[HSE06] silicon, point defect W_Si, charge 0, spin 1, about Td symmetry, nucleus: Si with 3 Si at 2.36 Å and 1 W at 2.45 Å, 2.45 Å from the atom with the most spin, mean of 4 alike (remark: the isotropic part lacks core polarization): principal ²⁹Si hyperfine value (smallest in size) = 32.7 MHz, principal ²⁹Si hyperfine value (middle in size) = 32.7 MHz, principal ²⁹Si hyperfine value (largest in size) = 36.5 MHz
[HSE06] 4H-SiC [P63mc], interstitial Co, 4H polytype, charge 0, spin 1/2, about Cs symmetry, nucleus: Si with 4 C at 1.86 to 1.98 Å and 1 Co at 2.24 Å, 2.24 Å from the atom with the most spin (remark: this charge is never the stable one; the isotropic part lacks core polarization): principal ²⁹Si hyperfine value (smallest in size) = 11.0 MHz, principal ²⁹Si hyperfine value (middle in size) = 11.7 MHz, principal ²⁹Si hyperfine value (largest in size) = 11.8 MHz